{"formula": "gaseous PdF(hfac)⁺", "case": "doublet, cation of: fluoro(hexafluoroacetylacetonato)palladium", "xc": "ωB97X-D3(BJ)", "Pd partial atomic charge (Hirshfeld) [e]": 0.86, "net Hirshfeld charge on the single-atom fluorine ligand of the central palladium [e]": -0.31, "total Hirshfeld charge on the hfac ligand [e]": 0.45, "Hirshfeld spin on Pd": 0.04, "unpaired spin population on the terminal F of the central Pd from Hirshfeld analysis": 0.00, "hfac ligand Hirshfeld spin population": 0.96}